Simulation summary

| Crystal | Case | Method | Remark | Initial-state zinc 1s core-electron binding energy minus its mean value in the film without defects [eV] | Initial-state Zn 1s core-level shift (CLS) from the same atom's binding energy in the pristine structure [eV] |
|---|---|---|---|---|---|
| InGaZnO₄ with an amorphous structure | Zn atom (neighbours O at 1.95, 1.96 and 2.00 Å; H at 1.63 Å; nearest metal Ga at 2.95 Å; 1.63 Å from the defect) at an O vacancy holding two H (charge 0; as two H on metals; the missing O was bonded to 2 Ga and 1 Zn; nearest metals Ga at 1.9 Å, Zn at 2.1 Å, Ga at 2.5 Å, Ga at 3.1 Å and Zn at 3.4 Å) | DFT-r2SCAN | not checked against measurements; a learned potential made the glass; with the core hole its sign may differ | 0.36 | -0.43 |